{"compound": "MgH2", "space_group": "Pa-3", "system": "element: H", "method": "r2SCAN-L", "change of ¹H's mean shielding with volume [ppm per %]": -0.03, "largest span of ¹H's shielding [ppm]": 0}